Computed values

1. PtSSe (C2/m), +1.2% biaxial strain in the (100) plane: r2SCAN+D3(BJ) (remark: without LO-TO splitting) highest zone-center phonon frequency 333 cm-1
2. SnTi3 (Pm-3m), -1.6% equibiaxial strain in (001): r²SCAN (remark: without LO-TO splitting) highest zone-center phonon frequency 263 cm-1
3. MnZr3O (Pm-3m): AM05 (remark: without LO-TO splitting) highest zone-center phonon frequency 553 cm-1
4. TaPd3 (Pmmn), on the lattice of TaNi3: PBEsol (remark: without LO-TO splitting) highest zone-center phonon frequency 357 cm-1